Computed values

transition state of the gas-phase protolysis MoH2(EtCp)2 + HCOOH → MoH2(EtCp)(HCOO) + EtCpH, singlet path; EtCpH: 1-ethylcyclopentadiene by ωB97X-D3(BJ) => r(H–C) for the bond being formed 1.13 Å, Mayer bond order of the forming H-C bond 0.85